Formula & Space group & Method & Remark & Result \\
\hline
LiB₁₃C₂ & Imma, #74 & r2SCAN & - & hole mass along the b-axis 0.82 m₀; hole effective mass along the c axis 1.1 m₀; hole effective mass along a 1.4 m₀ \\
In₆MgBa₂ & P3̄m1, #164 & r2SCAN & - & average volume per atom 29.8 Å^3/atom \\
SnV₈ & I4/mmm, #139 & r2SCAN & - & modulus of elasticity in shear 63.6 GPa; E-modulus 169 GPa; negative ratio of transverse to axial strain 0.33; mass per unit volume 6.82 g/cm³; bulk modulus 163 GPa; universal anisotropy index A^U 0.18 \\
Ti₆Na₂O₁₃ & C2/m, #12 & r2SCAN & - & DOS effective mass m_d* of the conduction band 14 m₀; conduction band effective density of states N_c at 300 K 1.4e+21 cm⁻³; CB1–CB2 separation 0.00 eV; hole effective mass 11 m₀; hole DOS mass m_dh 16 m₀; hole effective density of states (Nv) at 300 K 1.7e+21 cm⁻³ \\
SnZnAg₂TeS₃ & Cm, #8 & r²SCAN+rVV10 & - & stiffness matrix element C46 -0.8 GPa \\
C₈H₁₆Cl₂O₄Pu & P1̄, #2 & r²SCAN+rVV10 & - & average volume per atom 10.3 Å^3/atom \\
W₂NdKO₈ & C2/m, #12 & r2SCAN & - & E(VB) − E(VB−1) 0.04 eV \\
Ca4Nb2O9 & P21/c & r2SCAN & - & calculated direct band gap deformation potential ∂E_g,dir/∂ln V -0.06 eV; bulk modulus 130 GPa \\
V₂₃C₆ & Fm3̄m, #225 & r2SCAN & metallic, and in good metals electrons carry most of the heat & Pugh's ductility index (B/G) 2.13; longitudinal elastic wave velocity (v_l) 7.85 km/s; transverse acoustic velocity 4.22 km/s; average sound velocity 4.71 km/s; Θ_D 625 K; κ_min 1.8 W m⁻¹ K⁻¹ \\
Ba₂CuB₂O₆ & C2/m, #12 & r²SCAN+U & - & net magnetization 0.00 μB/atom \\
RhLa₃O₇ & Cmcm, #63 & r2SCAN & - & d_NN(Rh–O) 1.96 Å; d_NN(La–O) 2.32 Å \\
ZnCo₃Ti₂ & P4/mmm, #123 & r2SCAN & - & volume-normalized absorption cross section of a small nanosphere in water (400–700 nm) 8.6 μm²/μm³; volume-normalized absorption cross section of a small nanosphere in water (700–1350 nm) 3.9 μm²/μm³ \\
CrAsO₄ & Cmcm, #63 & r²SCAN+U & - & d_NN(As–O) 1.66 Å; d_NN(Cr–O) 1.94 Å \\
Ta₂TiScC₄ & P2/m, #10 & r2SCAN & - & intensity reflection coefficient at 450 nm 44 %; intensity reflection coefficient at 550 nm 43 %; intensity reflection coefficient at 633 nm 40 %; intensity reflection coefficient at 650 nm 39 % \\
distorted trirutile Ta₂CrO₆ & - & r²SCAN+U & - & stiffness matrix element C11 242 GPa; stiffness matrix element C12 149 GPa; stiffness matrix element C13 116 GPa; stiffness matrix element C22 236 GPa; stiffness matrix element C23 111 GPa; stiffness matrix element C33 313 GPa \\
Al₄Ga₃Sr₂Ge & P4̄m2, #115 & r2SCAN & - & unscreened Drude plasma frequency ħω_p 4.97 eV; minimum unscreened plasma energy over polarizations 1.68 eV; energy of the lowest-lying plasmon 13.15 eV; solar absorptance α_s (opaque) 39 %; visible light transmittance of a 10 nm film 15 %; width of the hyperbolic region 0.42 eV \\
La₂SrBr₈ & C2/m, #12 & r²SCAN+rVV10 & - & hole effective mass along a direction 20° from [101] 0.82 m₀; hole mass along the b-axis 2.2 m₀; hole effective mass along a direction 30° from [101̄] 5.2 m₀ \\
RuSbS & P2₁/c, #14 & r2SCAN & - & incompressibility 143 GPa \\
Y₂LaK₃Te₆ & C2/m, #12 & r²SCAN+rVV10 & - & d_NN(Y–Te) 3.11 Å; d_NN(La–Te) 3.21 Å; d_NN(K–Te) 3.43 Å \\
CdAc₂Cl₈ & C2/m, #12 & r²SCAN+SOC & - & magnitude of the valence-band spin splitting 0.00 meV; k-linear spin-splitting coefficient of the valence band 0.00 eV Å; spin-splitting energy ΔE (CB) 0.00 meV; conduction-band spin-splitting coefficient α 0.00 eV Å \\
vacancy-ordered double perovskite PdRb₂Cl₆ & Fm3̄m, #225 & r²SCAN+rVV10 shifted to the HSE06 gap & - & static refractive index n(0) 2.05; clamped-ion dielectric permittivity ε(∞) 4.22; RI at 589 nm 2.24; direct absorption onset at α = 1 μm⁻¹ 2.82 eV; calculated E_onset − E_g 0.56 eV; direct absorption onset at α = 10 μm⁻¹ 2.97 eV \\
BiY₂Sb & I4₁/amd, #141 & r²SCAN+rVV10 & - & ε″ (interband, 0.5 eV) 3.6; ε″ (interband, 0.75 eV) 0.74; ε″ (interband, 1 eV) 8.2; ε″ (interband, 1.25 eV) 15; ε″ (interband, 1.5 eV) 14; ε″ (interband, 2 eV) 12 \\
ScZnCsS₃ & Cmcm, #63 & r2SCAN & - & E_g (r2SCAN, no SOC) 2.44 eV \\
Ba₂CmF₈ & C2/m, #12 & r2SCAN & - & site-projected magnetic moment of curium 5.57 μB \\